DFT results

We ran HISS on the Sr2SnS3 (001) surface (C2/c) (slab thickness = 11.9 Å) and found that its computed smallest direct gap is 2.700 eV.
We ran optB88-vdW on Pd substituting for Bi in Ba2BiTaO6 (R-3) (1 in 4) (remark: doubtful) and found that its total magnetization of the cell is 0.400 μB and its largest local spin magnetic moment μ_spin is 0.263 μB.